Computed values

Crystal	Case	Functional	Remark	Transition level above valence band of orthorhombic Hf0.5Zr0.5O2 (+2/+1) [eV]
H-decorated V_O near the interface between the (100) face of orthorhombic Hf0.5Zr0.5O2 and amorphous SiO2	offset 1.8 Å from interface no. 1 toward the interior of the orthorhombic Hf0.5Zr0.5O2	HSE06	one site in one model; a metastable level; the passivant doesn't stay bonded at the defect; includes a wider rearrangement of the stack; its depth differs with its charge; this method missed its lab check	2.53